[HSE06 hybrid DFT] a regular Si-O bond near the interface of HfO2 on Si(001), 0.4 Å into the Si from interface 1, the upper (001) face of Si against HfO2, total charge 0, reaction: Si-O + H2O → Si-OH + H-O (remark: one path at one site in one model; the bonds that change differ from those named; not checked against measurements): initial-state energy, E_IS, with the lone neutral site and H₂O in the gas phase as the energy zero = 0.24 eV, energy at the top of the minimum-energy path relative to the unreacted neutral site and isolated H₂O = 1.66 eV, relative energy of the final state (zero: separated neutral site and H₂O gas molecule) = 0.80 eV
[HSE06 hybrid DFT] alpha-Al2O3 (R-3c), F on O's site next to interstitial H, net spin 1 μB at charge -1 and 0 μB at charge -2, in a metastable form at charge -1 (remark: one charge is never the lowest (negative U); it has rearranged away from the named sites; such energies were too low in their lab check): vertical electron photoionization energy of the defect in charge state -2 = 3.16 eV, vertical PL energy, valence band hole captured by the defect at q = -2 = 4.96 eV
[r2SCAN+rVV10] bare Ge(001) slab with the (2×1) reconstruction, band of the Ge-Si stretch of SiH2 bonded to Ge and Si (one mode per cell) at the reacting site after the step Si2H6(g) → Si2H5* + H* (at neighbouring atoms of two dimers in one row (bare Ge and bare Ge)), 2.6 nm² cell (remark: not checked against measurements; the product may have lower forms): IR intensity per cell with the field normal to the surface = 0.2 km/mol
[r2SCAN meta-GGA] amorphous InGaZnO_x (In/Ga/Zn molar ratio 1/1/4), O atom (bonded to 1 In, 1 Ga and 2 Zn; 3.66 Å from the defect) at interstitial H (charge -1; as a hydroxyl; nearest metals Zn at 2.5 Å, Zn at 2.5 Å, Zn at 2.5 Å, Zn at 2.8 Å and Ga at 3.2 Å) (remark: not checked against measurements; a learned potential made the glass; it may ionize in a larger cell; metals trap two of the electrons, and in HSE06 such forms are almost never as stable as charge +1; without the cell's charged background, about 0.2 eV higher per unit of positive charge; with the core hole its sign may differ): initial-state O 1s core-level binding energy shift relative to the O average in the defect-free film = 0.24 eV, initial-state O 1s core-level binding energy shift relative to the same atom in the defect-free structure = -0.50 eV
[optB86b-vdW on r2SCAN geometries] Ta4N3 (I4/mmm), Cd on N's site, vacancy-ordered rock-salt structure, the lowest of the inequivalent sites (remark: not checked against measurements): defect formation energy of dissolved Cd, chemical potentials set by bulk Cd and N₂ = 9.87 eV
[r2SCAN meta-GGA] amorphous NbN with one added Sn atom, relaxed from the largest voids, mean over sites (remark: this method missed its lab check; a learned potential made the glass; an estimate, as the glass settled further at some sites; the glass settled further at some sites; single hops understate the barrier to diffusion): E_sol at the TS of the minimum-barrier hop (vs. bulk Sn) = 3.95 eV
[HSE06 hybrid DFT] HfSiO₄ (I4₁/amd), Si-on-Hf antisite defect paired with an O vacancy (Si_Hf–V_O), charge +1, spin 1/2, about Cs symmetry, nucleus: O with 1 Si at 1.59 Å and 1 Hf at 2.00 Å, 3.51 Å from the atom with the most spin, mean of 2 alike (remark: this charge is never the stable one): p-orbital spin population in the atom's PAW sphere = 0.006 electrons
[r2SCAN meta-GGA] c-In₂O₃, substitutional N on the O site paired with substitutional N on the O site (N_O–N_O), charge +1, C2 symmetry, atom: one of the defect's two N, with 1 N, 3 In and 1 O as neighbours: largest principal self-force constant with all other atoms frozen = 27.8 eV/Å², middle eigenvalue of the on-site force-constant matrix with all other atoms held fixed = 9.83 eV/Å², on-site force constant along the softest direction (all other atoms fixed) = 9.60 eV/Å²
[RPBE on rescaled rev-vdW-DF2 geometries] Ni in place of one Ru atom 0.3 Å below the Ru(10-11) surface (remark: the same calculation in rev-vdW-DF2 missed its lab check on pure metals): substitution energy E_sub (Ni from FM bulk Ni, Ru to bulk Ru) = -0.19 eV, segregation energy relative to the equivalent site 4.4 Å below the surface (negative if this site is favored) = -0.53 eV
[DD-r2SCAN] A-La₂O₃, substitutional C on the La site (C_La), net spin 0 μB at charge +1 and 1 μB at charge 0 (remark: one charge is never the lowest (negative U); from an extrapolated curve; such barriers missed their lab check, and real ones can be far lower): classical electron capture barrier at charge +1 from the configuration coordinate diagram = 0.02 eV, Marcus-theory energy barrier to electron capture, initial charge +1 = 0.02 eV
[r2SCAN meta-GGA] amorphous InGaZnO_x (In/Ga/Zn molar ratio 2/3/1), O atom (bonded to 1 In and 3 Ga; 3.46 Å from the defect) at an O vacancy (charge +2; the missing O was bonded to 1 In, 2 Ga and 1 Zn; nearest metals Zn at 2.2 Å, Ga at 2.3 Å, Ga at 2.3 Å, In at 2.5 Å and Ga at 3.3 Å) (remark: not checked against measurements; a learned potential made the glass; includes a lasting rearrangement of the glass; without the cell's charged background, about 0.2 eV higher per unit of positive charge; with the core hole its sign may differ): initial-state O 1s core-level binding energy shift relative to the O average in the defect-free film = 0.17 eV, initial-state O 1s core-level binding energy shift relative to the same atom in the defect-free structure = -0.13 eV
[r2SCAN+rVV10] bare InN(10-10), reaction Si2H6(g) → SiH3* + SiH3* (dissociative adsorption; SiH3 goes to the N atom and SiH3 to the In atom) at two bonded surface atoms (bare In and bare N), 1.61 nm² cell: bond distance of the new Si-N bond in the product state = 1.72 Å, bond distance of the new Si-In bond in the product state = 2.58 Å
[G0W0@r2SCAN + r2SCAN relaxation energies] bixbyite Sc₂O₃, interstitial Ag (Agᵢ) (remark: a lower state may be missing; less sure for a partly filled d or f shell; the host's gap may be too narrow; not converged with the cell's size; not checked against measurements): E(2+/+) - E_VBM = 1.06 eV
[PBEsol on HSE06 geometries] alpha-quartz SiO2 (P3221), Sn on Si's site next to interstitial Li, charge 0, spin 1/2, about C1 symmetry, nucleus: Sn with 4 O at 1.96 to 2.11 Å, part of the defect and with the most spin (remark: the isotropic part lacks core polarization): isotropic ¹¹⁹Sn hyperfine coupling constant A_iso = -14770 MHz, anisotropic part (A∥ − a)/2 of the ¹¹⁹Sn hyperfine interaction = -169 MHz
[HSE06 on r2SCAN geometries] amorphous In-Ga oxide (In:Ga = 1:1), In atom (bonded to 6 O at 2.07 to 2.48 Å), defect-free, quenched sample 5 (remark: such values missed their lab check, which had only other elements; a learned potential made the glass): indium-115 quadrupolar coupling C_Q = 168 MHz
[r2SCAN meta-GGA] cubic Y₂O₃ (Ia-3), substitutional F on the O site paired with substitutional Ge on the Y site (F_O–Ge_Y), charge -2, on the Y site with 6 O at 2.25 to 2.33 Å: Bader charge on a single Y atom at 2.4 Å from the defect centre = 2.15 e, Y Bader charge (mean of 2 atoms, 2.7 Å from defect centre) = 2.21 e, Bader charge on a single O atom at 2.9 Å from the defect centre = -1.41 e, O Bader charge (mean of 4 atoms, 3.1 Å from defect centre) = -1.46 e, Bader charge on a single O atom at 3.2 Å from the defect centre = -1.41 e, Bader charge on a single O atom at 3.4 Å from the defect centre = -1.47 e